First-principles data

## cubic Li$_3$Ga in Fm$\bar{3}$m, -2.4% isotropic strain within the (110) plane
r²SCAN results
lowest Γ-point phonon frequency excluding acoustic modes (imaginary reported as negative): 206.6 cm-1